Calculated properties

Compound; System; Theory; Remark; Result
M-phase (P21/c) Hf0.5Zr0.5O2 (001) film with 8 layers of metal ions and vacuum on both sides; Hf and Zr in alternate planes, bare; r²SCAN+rVV10; not checked against measurements; "average nearest-neighbour bond length in cation plane 7 starting from the higher-vacuum-level face 2.122 Å; average nearest-neighbour bond length in cation plane 8 starting from the higher-vacuum-level face 2.061 Å"
freestanding (101)-oriented ZrO2 thin film 8 cation layers thick, cut from the ferroelectric orthorhombic Pca2_1 phase; polar axis c, 1×2 cell, with 1 × (OH⁻ added on the positive face and H⁺ added on the negative face) per 74 Å² cell; r²SCAN+rVV10; not checked against measurements; "average bond length in cation layer 7 from the positive polar surface 2.129 Å; average bond length in cation layer 8 from the positive polar surface 2.078 Å"
M-phase (P21/c) HfO2 (-101) film with 16 layers of metal ions and vacuum on both sides; bare; r²SCAN+rVV10; not checked against measurements; "mean nearest-neighbor cation–anion distance in cation layer 7 from the surface (two-face average) 2.125 Å; mean nearest-neighbor cation–anion distance in cation layer 8 from the surface (two-face average) 2.125 Å"